Computed values

Crystal & Case & Method & Remark & Stable charge across the gap of 4H-SiC [e] \\
\hline
C_Si defect near the polar-face SiO2/4H-SiC interface & a-SiO2/4H-SiC(0001) Si-face, interface 1, 4.9 Å into the a-SiO2, site bonded to 4 O & TASK & one site in one model; shallow levels aren't counted & 0.00 \\